First-principles data

At the PBEsol ΔSCF on r2SCAN geometries level, the Va_O–La_Zr pair in monoclinic ZrO₂ in P2₁/c, No. 14 (charge -1, on the O site with 3 Zr at 2.05 to 2.16 Å, atom: Zr with 6 O at 2.10 to 2.36 Å, 2.0 Å from the defect) (remark: such values missed their lab check, which had only other elements) shows a ΔEB(Zr 3d) relative to the perfect crystal of -1.01 eV.